DFT results

When hexagonal Gd3CuSnS7 in P6_3, no. 173 is calculated with r²SCAN, the Curie–Weiss θ is -2.1 K. When triclinic Gd2Zn(SO4)2(TeO3)2 in P-1, no. 2 is calculated with r²SCAN, the Curie–Weiss θ is -0.25 K. When triclinic W2OF8 in P1, no. 1 is calculated with r2SCAN+U+rVV10, the Curie–Weiss θ is -233 K. When Ba2ScWO6 in R-3m is calculated with r2SCAN+U, the Curie–Weiss θ is -9.1 K.